Calculated properties

| compound | symmetry | case | functional | mean outward shift of the defect site's first shell of neighbours [Å] | largest shift of a host atom [Å] |
|---|---|---|---|---|---|
| Cd5Zn3Se8 | P3m1 | neutral Cd-on-Zn antisite (site 3 of 3), 48-atom cell | hybrid DFT (HSE06) | 0.144 | 0.153 |